DFT results

formula  space group  theory  result
Y2IrAgAl4  Amm2  r2SCAN  mean Bader charge (Y) 1.64 e; mean Bader charge (Ir) -4.29 e; mean Bader charge (Ag) -2.60 e; mean Bader charge (Al) 0.90 e
monoclinic intermetallic Hf$_2$Ni$_5$Cu$_2$  C2/m, No. 12  r2SCAN  mean Bader charge (Hf) 1.64 e; mean Bader charge (Ni) -0.53 e; mean Bader charge (Cu) -0.32 e
Ca4IrAu  C2/c  r2SCAN  mean Bader charge (Ca) 1.21 e; mean Bader charge (Ir) -2.41 e; mean Bader charge (Au) -2.43 e
tetragonal intermetallic ScNbFe$_2$  P4/mmm, No. 123  r2SCAN  mean Bader charge (Sc) 1.41 e; mean Bader charge (Nb) 0.79 e; mean Bader charge (Fe) -1.10 e